Simulation summary

VCu2 [Cmcm] by r2SCAN => lowest optical phonon at the zone centre (negative if imaginary) 75.40 cm⁻¹
W2SnS3Se3 [Cm], -1.6% equibiaxial strain in (001) by r2SCAN50 => computed smallest direct gap 2.812 eV